| Compound | Symmetry | System | Theory | Result |
|---|---|---|---|---|
| SrNb2Au2 | I4/mmm | - | vdW-DF3-opt2 | density of states within about 0.2 eV of the Fermi energy 1.046 states/eV per atom |
| Pt3Cd2 | P-3m1 | - | HSE06 hybrid DFT | density of states within about 0.2 eV of the Fermi energy 0.435 states/eV per atom |
| NbNi2 | Immm | +3.6% (001) biaxial strain, out-of-plane dimension fixed | LDA (VWN) | density of states within about 0.2 eV of the Fermi energy 0.779 states/eV per atom; average Fermi velocity 3.396 10⁵ m/s |
| Y2CoGa3 | Cm | - | DFT (PBEsol) | density of states within about 0.2 eV of the Fermi energy 0.726 states/eV per atom; Hill-averaged shear modulus GH 45.37 GPa; E_VRH 116.9 GPa; isotropically averaged Drude plasma energy 3.438 eV; direction-averaged resistivity scaling figure of merit (ρ0λ) 14.78 10⁻¹⁶ Ω m²; VRH Poisson's ratio 0.288 |